Computed values

When rhombohedral GeSb$_2$S$_4$ (R3m) is calculated with r2SCAN+rVV10, the density is 4.527 g/cm³, the mean distance to the nearest neighbour is 2.640 Å, the lattice constant a is 3.836 Å, the lattice constant c is 38.39 Å and the mean distance from the S site to its first shell of neighbours is 2.786 Å.
When orthorhombic ordered InP$_{0.25}$Sb$_{0.75}$ (Amm2) is calculated with DFT (PBE), the density is 5.250 g/cm³, the mean distance to the nearest neighbour is 2.734 Å, the lattice constant a is 4.570 Å, the lattice constant b is 9.155 Å, the lattice constant c is 12.93 Å and the mean distance from the In site to its 4 nearest neighbours is 2.803 Å.